{"compound": "Ca3Sc2Ge3O12", "space_group": "Ia-3d", "system": "temperature: 300", "method": "Boltzmann equation in PET-MAD, on a structure that the potential relaxed and DFT didn't", "mean lattice thermal conductivity at 300 K by the Boltzmann equation in a learned potential [W/(m K)]": 5.45, "lattice thermal conductivity in its best direction at 300 K by the Boltzmann equation in a learned potential [W/(m K)]": 5.45, "lattice thermal conductivity in its worst direction at 300 K by the Boltzmann equation in a learned potential [W/(m K)]": 5.45, "ratio of the best direction's lattice thermal conductivity to the worst's at 300 K by the Boltzmann equation in a learned potential": 1.00, "mean lattice thermal conductivity with one isotope of each element at 300 K by the Boltzmann equation in a learned potential [W/(m K)]": 5.49, "mean width of the phonons, as a share of their frequency, at 300 K by the Boltzmann equation in a learned potential [%]": 1.44}
{"compound": "ScGa2Al3O9", "space_group": "P6_3cm, #185", "system": "temperature: 300", "method": "Boltzmann equation in PET-MAD, on a structure that the potential relaxed and DFT didn't", "mean lattice thermal conductivity at 300 K by the Boltzmann equation in a learned potential [W/(m K)]": 8.02, "lattice thermal conductivity in its best direction at 300 K by the Boltzmann equation in a learned potential [W/(m K)]": 9.28, "lattice thermal conductivity in its worst direction at 300 K by the Boltzmann equation in a learned potential [W/(m K)]": 7.40, "ratio of the best direction's lattice thermal conductivity to the worst's at 300 K by the Boltzmann equation in a learned potential": 1.25, "mean lattice thermal conductivity with one isotope of each element at 300 K by the Boltzmann equation in a learned potential [W/(m K)]": 8.36, "mean width of the phonons, as a share of their frequency, at 300 K by the Boltzmann equation in a learned potential [%]": 2.03}
{"compound": "alpha-Zn3P2", "space_group": "P42/nmc", "system": "temperature: 300", "method": "Boltzmann equation in PET-MAD, on a structure that the potential relaxed and DFT didn't", "mean lattice thermal conductivity at 300 K by the Boltzmann equation in a learned potential [W/(m K)]": 0.76, "lattice thermal conductivity in its best direction at 300 K by the Boltzmann equation in a learned potential [W/(m K)]": 0.83, "lattice thermal conductivity in its worst direction at 300 K by the Boltzmann equation in a learned potential [W/(m K)]": 0.61, "ratio of the best direction's lattice thermal conductivity to the worst's at 300 K by the Boltzmann equation in a learned potential": 1.35, "mean lattice thermal conductivity with one isotope of each element at 300 K by the Boltzmann equation in a learned potential [W/(m K)]": 0.76, "mean width of the phonons, as a share of their frequency, at 300 K by the Boltzmann equation in a learned potential [%]": 7.36}
{"compound": "Ag4PbNiO6", "space_group": "P3, #143", "system": "temperature: 300", "method": "Boltzmann equation in PET-MAD, on a structure that the potential relaxed and DFT didn't", "mean lattice thermal conductivity at 300 K by the Boltzmann equation in a learned potential [W/(m K)]": 1.49, "lattice thermal conductivity in its best direction at 300 K by the Boltzmann equation in a learned potential [W/(m K)]": 2.08, "lattice thermal conductivity in its worst direction at 300 K by the Boltzmann equation in a learned potential [W/(m K)]": 1.19, "ratio of the best direction's lattice thermal conductivity to the worst's at 300 K by the Boltzmann equation in a learned potential": 1.75, "mean lattice thermal conductivity with one isotope of each element at 300 K by the Boltzmann equation in a learned potential [W/(m K)]": 1.49, "mean width of the phonons, as a share of their frequency, at 300 K by the Boltzmann equation in a learned potential [%]": 4.09}